Formula; Space group; Case; Theory; Remark; Result
InGaZnO4; P2/m; N on O's site next to Zn on Ga's site, with its cations ordered, on the O site with 2 Ga + 2 Zn neighbours at a mean 1.99 Å, net spin 2 μB at charge +2 and 1 μB at charge +1, in a metastable form at charge +2; r2SCAN; one charge is never the lowest (negative U); "mass-weighted structural difference ΔQ = (Σ mi ΔR_i²)^½ between charge states +2 and +1 4.49 amu^½ Å; maximum atomic displacement between charge states +2 and +1 0.40 angstrom"
H interstitial in an amorphous In-Ti mixed oxide (In:Ti = 5:1 by moles of metal); -; site mean; DD-PBE0; "a learned potential made the glass; not checked against measurements; only 6 of 18 sites gave a value"; minimum barrier for a single hop converting M–H to hydroxyl, q = -1 0.98 eV
bare (111)-oriented Rh; -; band of the antisymmetric Ti-Cl stretch of Cl bonded to Rh and Ti (one mode per cell) at the reacting site after the step TiCl4 → TiCl3* + Cl*, supercell cross-section 1.0 nm²; r2SCAN+rVV10; "such values missed their lab check in r2SCAN+rVV10; the product may have lower forms"; ν̃_harm 361 cm-1
bare monoclinic HfO2(-111); -; "C atom (bonded to 3 H and N; C-N 1.46 Å) of intact adsorbed Sn(NMe2)4, coverage 0.76 per nm²"; PBEsol ΔSCF on r2SCAN+rVV10 geometries; its lab check passed, but had no case like this; C 1s binding energy (referenced to the vacuum level of the adsorbate-free surface, calibrated to one measured line) 290.78 eV
wurtzite AlN; P63mc; Sr on Al's site, charge 0, spin 1/2, about Cs symmetry, nucleus: Al with 4 N at 1.87 to 1.90 Å, 3.19 Å from the atom with the most spin; DD-PBE0 on HSE06 geometries; the isotropic part lacks core polarization; "isotropic ²⁷Al HFCC 1.42 MHz; ²⁷Al anisotropic hyperfine constant b (A∥ = a + 2b) 0.72 MHz"
aniline inhibitor adsorbed on uncovered Cu(110); -; undissociated, 0.93 molecules/nm²; vdW-DF2; -; shortest bond length between an N atom of the adsorbate and an Cu atom of the surface 2.23 angstrom
Rh atom inserted into amorphous Y2Si2O7; -; q = +1 e, averaged over the simulation cells; r2SCAN; a learned potential made the glass; "Bader net charge qB of Rh at the top of the migration barrier 0.51 e; net spin moment at the transition state of migration 0.0 μ_B; distance between Rh and the closest neighboring atom in the activated state of migration 2.00 angstrom; deformation energy of the glass at the diffusion transition state 2.31 eV"
α-alumina; R-3c; carbon–carbon complex (C_O–C_O), charge -1, spin 1/2, about C1 symmetry, nucleus: C with 1 C at 1.59 Å and 3 Al at 1.94 to 1.99 Å, part of the defect and with the most spin; HSE06; -; "isotropic ¹³C hyperfine coupling constant 50.7 MHz; ¹³C anisotropic hyperfine parameter b (A∥ = a + 2b) 49.6 MHz; atomic spin population (Voronoi partitioning) 0.523 electrons; integrated s spin density inside the atomic PAW sphere 0.016 electrons; Np↑ − Np↓ in the atom's PAW sphere 0.271 electrons"
a single Bi adatom on Pd(111); -; -; PBEsol; the same calculation in r2SCAN+rVV10 missed its lab check on metal adatoms; energy of adsorption from the free atom (negative for stable adsorption) -4.701 eV
silicon-rich hydrogenated amorphous silicon nitride (SiN:H) with 13% H (modelled as Si52N56H16); -; reaction Si-H + HBr → Si-Br + H2 of one molecule with one Si-H bond, at one 1.48 Å bond picked as typical, with the attacked Si bonded to 1 H, 2 N and 1 Si, and the leaving H to 1 Si; r2SCAN on r2SCAN+rVV10 geometries; "the same calculation in r2SCAN+rVV10 missed its lab check on reaction energies; the glass is a bond-switching model"; final-state energy relative to the free reactant molecule and pristine glass (by-product in the gas phase, negative if exoergic) 0.16 eV
monoclinic (P21/c) ZrO2 with Eu on 6.25% of the cation sites and compensating vacancies on 1.56% of the O sites; -; stress-free, one quasi-random Zr30Eu2O63 cell; LDA; not checked against measurements; "pseudocubic lattice parameter, shortest axis 5.128 angstrom; intermediate pseudocubic lattice parameter 5.187 angstrom; maximum pseudocubic lattice parameter 5.277 angstrom"
Ta(110) (clean surface); -; ordered monolayer of the carboxylic acid C13H23F3O2 (R-COOH → RCOO* + ½ H2, R = 12,12,12-trifluorododecyl), coverage 3.72 molecules nm⁻², 2 per surface cell; BEEF-vdW on rev-vdW-DF2 geometries; "this kind of calculation missed its lab check; such changes were mostly too negative; a carboxylate has bent over, and binds through its carbon too"; Φ_coated − Φ_uncoated -0.18 eV
dimerized Si(100) (2×1) with a monolayer of H, one on each dimer atom; -; "C atom (in C2HCoO2; bonded to O and Co; one of 2 alike) of the adsorbed product of the step Si-H* + CoCp(CO)2 → Si-Co(CO)2* + CpH, adsorbed at a surface density of 0.85 × 10¹⁴ per cm²"; PBEsol ΔSCF on r2SCAN+rVV10 geometries; "its lab check passed, but had no case like this; the product may have lower forms; less sure, as electrons probably drifted into a level that the hole pulls down"; C 1s binding energy (referenced to the vacuum level of the adsorbate-free surface, calibrated to one measured line) 290.84 eV
reaction of water with Si(SiH3)3-Cl (a cluster model for silicon previously etched with a halogen) that breaks the Si-Cl bond in aqueous solution; -; no explicit water beyond the model, etchant concentration 1 mol·L⁻¹, direct mechanism, no adduct formed; r2SCAN-D4/SMD//B3LYP-D4; this method missed its lab check; "maximum Gibbs energy rise from the reactants or any minimum to a later transition state at 25 °C 103.2 kJ/mol; log10 of the pseudo-first-order Eyring rate constant per bond in s⁻¹ at 25 °C in pure water -5.3"
one B atom on free-standing monolayer 1H-WS2 with one S vacancy in the upper face; -; -; transition-state theory on r2SCAN+rVV10; "not checked against measurements; bonds of the sheet break open; only between two bound sites, not for getting free; rough, by a factor of ten or more; no tunnelling"; "log₁₀ of the TST rate in s⁻¹ for crossing the sheet, starting where a guest arriving from above lands, 25 °C -37.5; log10 of the prefactor for crossing the barrier through the sheet in s⁻¹ (from where it lands from above, 25 °C) 12.8; log₁₀ of the TST rate in s⁻¹ for crossing the sheet, starting where a guest arriving from above lands, 400 °C -9.4; log10 of the prefactor for crossing the barrier through the sheet in s⁻¹ (from where it lands from above, 400 °C) 12.9"
reactant complex of the gas-phase protolysis MnCp2 + CH3CH2OH → Mn(CH3CH2O)Cp + CpH; -; sextet; r2SCAN-D4//ωB97X-D3(BJ); "not checked against measurements; a ground state's spin is unsure"; enthalpy relative to the separated reactants at 298 K -36.1 kJ/mol